Simulation summary

Na2HfO3 (sodium hafnate) (space group C2/c) by TASK -> computed band gap Eg 6.28 eV
CsMgAgTe2 (space group I-4m2) by GGA-PBEsol -> bulk modulus B 23 GPa